HfCo2Al5 (I4/mmm) by PBEsol+DMFT → maximum PM-phase persistent d-shell moment 0.151 Bohr magnetons, largest instantaneous d-shell magnetic moment 1.316 Bohr magnetons, quasiparticle mass renormalization 1.234
TaW4MoAs6 (P3m1), under uniaxial strain of +1.6% in the [0001] direction by PBEsol+DMFT → maximum PM-phase persistent d-shell moment 0.227 Bohr magnetons, largest instantaneous d-shell magnetic moment 1.809 Bohr magnetons, quasiparticle mass renormalization 1.025
MnCuNi2Al4 (P4/mmm) by PBEsol+DMFT → maximum PM-phase persistent d-shell moment 2.095 Bohr magnetons, largest instantaneous d-shell magnetic moment 2.614 Bohr magnetons
PtCu5Co4 (P3m1) by PBEsol+DMFT → maximum PM-phase persistent d-shell moment 1.247 Bohr magnetons, largest instantaneous d-shell magnetic moment 1.784 Bohr magnetons, quasiparticle mass renormalization 2.611
CrPd2 (P21/m), (001) biaxial strain, ε = +1.2% by PBEsol+DMFT → maximum PM-phase persistent d-shell moment 4.079 Bohr magnetons, largest instantaneous d-shell magnetic moment 4.209 Bohr magnetons
D03-ordered triiron aluminide, under uniaxial strain of -3.6% in the [111] direction by PBEsol+DMFT → maximum PM-phase persistent d-shell moment 2.164 Bohr magnetons, largest instantaneous d-shell magnetic moment 2.506 Bohr magnetons
ScBi3Ru2O9 (C2/m), under 10 GPa pressure by PBEsol+DMFT → maximum PM-phase persistent d-shell moment 0.615 Bohr magnetons, largest instantaneous d-shell magnetic moment 1.408 Bohr magnetons, quasiparticle mass renormalization 2.027
Nb2GeSe2 (R-3m) by PBEsol+DMFT → maximum PM-phase persistent d-shell moment 0.111 Bohr magnetons, largest instantaneous d-shell magnetic moment 1.731 Bohr magnetons, quasiparticle mass renormalization 1.115
TiIr2 (Fd-3m) by PBEsol+DMFT → maximum PM-phase persistent d-shell moment 0.230 Bohr magnetons, largest instantaneous d-shell magnetic moment 1.629 Bohr magnetons, quasiparticle mass renormalization 1.132
CaMnPH (P63mc), using the CaCdPH cell parameters by PBEsol+DMFT → maximum PM-phase persistent d-shell moment 3.959 Bohr magnetons, largest instantaneous d-shell magnetic moment 4.047 Bohr magnetons
TiNiSi-type MnCoSi, (001) biaxial strain, ε = +3% by PBEsol+DMFT → maximum PM-phase persistent d-shell moment 2.853 Bohr magnetons, largest instantaneous d-shell magnetic moment 3.174 Bohr magnetons
FeCoGa (I4mm) by PBEsol+DMFT → maximum PM-phase persistent d-shell moment 1.737 Bohr magnetons, largest instantaneous d-shell magnetic moment 2.280 Bohr magnetons
V3MnGa2C2 (P-3m1), P-3m1 atomic arrangement with 0% mixed pairs by PBEsol+DMFT → maximum PM-phase persistent d-shell moment 1.834 Bohr magnetons, largest instantaneous d-shell magnetic moment 2.540 Bohr magnetons
MoMnFeZn (F-43m) by PBEsol+DMFT → maximum PM-phase persistent d-shell moment 0.986 Bohr magnetons, largest instantaneous d-shell magnetic moment 2.175 Bohr magnetons, quasiparticle mass renormalization 1.803
SmCo3B (Pm-3m), on the lattice of SmRh3B by PBEsol+DMFT → maximum PM-phase persistent d-shell moment 0.479 Bohr magnetons, largest instantaneous d-shell magnetic moment 1.507 Bohr magnetons, quasiparticle mass renormalization 2.223
Mo2VTe6 (C2/m) by PBEsol+DMFT → maximum PM-phase persistent d-shell moment 1.973 Bohr magnetons, largest instantaneous d-shell magnetic moment 2.477 Bohr magnetons
CaNbO2 (R-3m) by PBEsol+DMFT → maximum PM-phase persistent d-shell moment 0.150 Bohr magnetons, largest instantaneous d-shell magnetic moment 1.576 Bohr magnetons, quasiparticle mass renormalization 1.208
CuTiF6 (copper(II) hexafluorotitanate) (I4/m) by PBEsol+DMFT → maximum PM-phase persistent d-shell moment 0.961 Bohr magnetons, largest instantaneous d-shell magnetic moment 0.987 Bohr magnetons
Co3PtNi2 (P2/m), under uniaxial strain of +2.25% in the [010] direction by PBEsol+DMFT → maximum PM-phase persistent d-shell moment 1.160 Bohr magnetons, largest instantaneous d-shell magnetic moment 1.732 Bohr magnetons, quasiparticle mass renormalization 2.571
La2Rh3Hg (R-3m) by PBEsol+DMFT → maximum PM-phase persistent d-shell moment 0.056 Bohr magnetons, largest instantaneous d-shell magnetic moment 1.200 Bohr magnetons, quasiparticle mass renormalization 1.111
CuBeSe2 (I-42d), uniaxial ε_[110] = +1%, ε⊥ = 0 by PBEsol+DMFT → maximum PM-phase persistent d-shell moment 0.035 Bohr magnetons, largest instantaneous d-shell magnetic moment 0.452 Bohr magnetons, quasiparticle mass renormalization 1.018
AgCuSe2 (P21/c) by PBEsol+DMFT → maximum PM-phase persistent d-shell moment 0.006 Bohr magnetons, largest instantaneous d-shell magnetic moment 0.299 Bohr magnetons, quasiparticle mass renormalization 1.000
Hf6VSb2 (P-62m), under 1.5 GPa pressure by PBEsol+DMFT → maximum PM-phase persistent d-shell moment 0.281 Bohr magnetons, largest instantaneous d-shell magnetic moment 1.884 Bohr magnetons, quasiparticle mass renormalization 1.069
TaCoNi2Al4 (P4/mmm) by PBEsol+DMFT → maximum PM-phase persistent d-shell moment 0.498 Bohr magnetons, largest instantaneous d-shell magnetic moment 1.513 Bohr magnetons, quasiparticle mass renormalization 1.459
Pd2AuIn (P4/mmm) by PBEsol+DMFT → maximum PM-phase persistent d-shell moment 0.014 Bohr magnetons, largest instantaneous d-shell magnetic moment 0.666 Bohr magnetons, quasiparticle mass renormalization 1.015
V5Se4 (I4/m) by PBEsol+DMFT → maximum PM-phase persistent d-shell moment 0.308 Bohr magnetons, largest instantaneous d-shell magnetic moment 1.902 Bohr magnetons, quasiparticle mass renormalization 1.364
LaRuC2 (Cmcm), +4.5% [001]/[100] shear strain by PBEsol+DMFT → maximum PM-phase persistent d-shell moment 0.129 Bohr magnetons, largest instantaneous d-shell magnetic moment 1.511 Bohr magnetons, quasiparticle mass renormalization 1.081
RuFe2ZnC (P4/mmm), +3.6% uniaxial strain along [001], other dimensions held by PBEsol+DMFT → maximum PM-phase persistent d-shell moment 1.456 Bohr magnetons, largest instantaneous d-shell magnetic moment 2.120 Bohr magnetons, quasiparticle mass renormalization 3.973
CuCoSnSe4 (Imma) by PBEsol+DMFT → maximum PM-phase persistent d-shell moment 0.120 Bohr magnetons, largest instantaneous d-shell magnetic moment 1.337 Bohr magnetons
MoWIr4Ga2 (P4/mmm) by PBEsol+DMFT → maximum PM-phase persistent d-shell moment 0.133 Bohr magnetons, largest instantaneous d-shell magnetic moment 1.755 Bohr magnetons, quasiparticle mass renormalization 1.057
MgMnSe2 (P-4m2), under 6 GPa pressure by PBEsol+DMFT → maximum PM-phase persistent d-shell moment 4.758 Bohr magnetons, largest instantaneous d-shell magnetic moment 4.783 Bohr magnetons
Mn2CN2O2 (C2/m) by PBEsol+DMFT → maximum PM-phase persistent d-shell moment 3.767 Bohr magnetons, largest instantaneous d-shell magnetic moment 3.893 Bohr magnetons